Calculated properties

Mg4HfTiSe8 in P2221 | MACE-MPA-0+D3(BJ) (machine-learned potential) | incompressibility: 56 GPa
Si5Ge7P16 in P1 | PET-OMAD-S (machine-learned potential) | incompressibility: 50 GPa